DFT results

1. Lu-doped monoclinic HfO<sub>2</sub> (P21/c) with Lu on 6.25% of cation sites and charge-compensating vacancies on 1.56% of O sites, coherent with the (001) plane of the polar phase at +2% biaxial strain, in its own most stable orientation, one SQS supercell (Hf<sub>30</sub>Lu<sub>2</sub>O<sub>63</sub>): DFT (PBEsol) (remark: not checked against measurements) average clamped static dielectric constant 17.9, clamped static ε<sub>⊥</sub> with the long axis and the twofold axis in-plane 20.3, average high-frequency dielectric constant ε<sub>∞</sub> 4.87, lowest principal clamped static permittivity ε^S 15.2, median principal value of the static relative permittivity tensor, constant strain 18.1, largest principal static dielectric constant at fixed strain 20.3
2. cubic diamond (C), O-Be pair (O<sub>C</sub>–Be<sub>C</sub>), spin state with total moment 1 μB for defect charge -1 and 0 μB for defect charge -2: DD-r²SCAN (remark: other motions may carry the capture; such barriers missed their lab check, and real ones can be far lower) Marcus electron-capture barrier, q = -1 0.32 eV
3. TiN (Fm-3m), open step along [11-2] on the Ti-ended (111) surface, unreconstructed, one layer high: DFT (PBEsol) (remark: not checked against measurements; the unreconstructed terrace may be unstable against steps; fitted to a few narrow terraces) prefactor A of the repulsive energy per unit length A/w² between steps a distance w apart 673 meV Å
4. hydroxylated α-cristobalite SiO<sub>2</sub>(101) (single silanols, 4.9 OH/nm²), surface O atom (bonded to H and Si, and to Zr of the adsorbate; level with the adsorbate-free surface's top heavy atom) beside reacted Zr(OiPr)4 (turned into C12H29O4Zr (with H from the slab, on O)), θ = 0.61 nm⁻²: r²SCAN ΔSCF on r²SCAN+rVV10 geometries (remark: its lab check passed, but had no case like this; other products may be lower) O 1s binding energy (referenced to the vacuum level of the adsorbate-free surface, calibrated to one measured line) 538.87 eV, E<sub>B</sub>(O 1s) − E<sub>B</sub>(substrate O 1s) 0.90 eV, O 1s CLS in the initial-state approximation, relative to the substrate peak 0.73 eV, ΔBE_final(O 1s) vs. substrate peak 0.17 eV